crystal; symmetry; case; functional; result
Co2Ti2SiGe; P-6m2; on the lattice of Co2Ni2SiGe; LDA; "electronic DOS in a window of about ±0.2 eV centered on the Fermi energy 1.234 states/eV per atom; maximum local spin moment 0.000 μB"
AuPb2Sn2; Aea2; -; PBE; electronic DOS in a window of about ±0.2 eV centered on the Fermi energy 0.494 states/eV per atom